Computed values

We ran HSE06 on orthorhombic Cu1 Li2 S4 V1 (space group Pma2) and found that its theoretical direct band gap is 2.30 eV. When CsPrZnS3 (space group Cmcm) is calculated with r2SCAN+rVV10, the calculated density is 4.20 g/cc. When rhombohedral Li1 Pd2 (space group R-3m) is calculated with r²SCAN, the average volume per atom is 14.2 A^3/atom. When Ag3Au3Ge4Si6P12 (space group R3m) is calculated with r²SCAN, the B_0 is 86 GPa. We ran r2SCAN+U on InVO4 (space group P21/m) and found that its magnetic moment is 0.00 μB per atom. We ran r²SCAN on ZnGaON (space group P3m1) and found that its magnetic moment is 0.00 μB per atom. We ran HSE06 on Lu4In2O9 (space group C2/c) and found that its enthalpy of formation is -2.92 eV atom⁻¹. We ran r²SCAN on orthorhombic B4 Mg1 Ti1 (space group Pmmm) and found that its B_0 is 202 GPa.